Simulation summary

LaAsP in P2_1/c, No. 14, carriers: holes, per-atom: 0.05 by r2SCAN → r2SCAN-calculated critical temperature for superconductivity at a hole doping level of 0.05 per atom 4.1 K, anisotropic Tc at a doping of 0.05 holes per atom (r2SCAN) 4.2 K, r2SCAN electron-phonon coupling constant λ at a doping of 0.05 holes per atom 0.60, ω_log (r2SCAN, 0.05 holes/atom) 16.8 meV
MgZn3Te4 in P-43m, carriers: holes, per-atom: 0.05 by r2SCAN → r2SCAN-calculated critical temperature for superconductivity at a hole doping level of 0.05 per atom 0.0 K, anisotropic Tc at a doping of 0.05 holes per atom (r2SCAN) 0.0 K, r2SCAN electron-phonon coupling constant λ at a doping of 0.05 holes per atom 0.208, ω_log (r2SCAN, 0.05 holes/atom) 9.2 meV
zinc-blende InP in F-43m, carriers: holes, per-atom: 0.05 by r2SCAN → r2SCAN-calculated critical temperature for superconductivity at a hole doping level of 0.05 per atom 0.0 K, anisotropic Tc at a doping of 0.05 holes per atom (r2SCAN) 0.0 K, r2SCAN electron-phonon coupling constant λ at a doping of 0.05 holes per atom 0.171, ω_log (r2SCAN, 0.05 holes/atom) 15.3 meV
BiGeTe3 in R-3, No. 148, carriers: holes, per-atom: 0.05 by r2SCAN → r2SCAN-calculated critical temperature for superconductivity at a hole doping level of 0.05 per atom 0.0 K, anisotropic Tc at a doping of 0.05 holes per atom (r2SCAN) 0.0 K, r2SCAN electron-phonon coupling constant λ at a doping of 0.05 holes per atom 0.142, ω_log (r2SCAN, 0.05 holes/atom) 7.1 meV